Calculated properties

AM05 predicts that Ba substituting for Hf (12-fold site) in Hf5Te4 (space group I4/m) (1 in 15) (remark: doubtful: it includes the strain energy of another functional's geometry) has a substitution energy of 2.85 eV.

TASK predicts that a (11-20)-oriented surface of Ti4InC2P (space group P-6m2) (6.2 Å thick film) has a work function of 3.22 eV.

DFT (r2SCAN) predicts that Ba3PdO4 (space group I4/mmm) has an energy of formation of -2.30 eV/atom.

r2SCAN+D3(BJ) predicts that a sheet of Sn4GeS5Se5 (space group Cm) (2 layers) has a cleavage energy of 0.33 J/m2.